Computed values

[HSE06-D3(BJ)//r²SCAN+rVV10] Si(111), with one H on each top Si atom, etch step (*Si)GeCl3 + HCl(g) → *SiH + GeCl4(g) (HCl breaking the last Ge-Si back bond), 1.15 nm² cell (remark: not checked against measurements): initial-state adsorption energy E_ad (negative for binding) = -0.26 eV, E(separated products) − E(separated reactants) = 0.46 eV, reaction energy from separated reactants to adsorbed products = 0.03 eV, E_des of the gaseous product = 0.42 eV
[r²SCAN+rVV10] a-SiO2 (4.1 OH/nm²), reaction [C2H3O2]* + Mo(NtBu)2(NMe2)2 → NMe2* + [C2H3O2]Mo(NtBu)2(NMe2) (Mo(NtBu)2(NMe2)2 = bis(tert-butylimido)bis(dimethylamido)molybdenum) at a full inhibitor layer of acetic acid (bound by AcOH + OH* → C2H3O2* + H2O; 3.4 per nm²), less one molecule per cell,, surface cell area 1.45 nm² (remark: an unconfirmed saddle; one patch of a glass that a learned potential made; the slab has a lower form): Bader charge of the reacting Si atom at the transition state = 3.27 e, Bader charge of the reacting O atom at the transition state = -1.33 e, Bader charge of the reacting Mo atom at the transition state = 2.28 e, Bader charge of the reacting N atom at the transition state = -1.43 e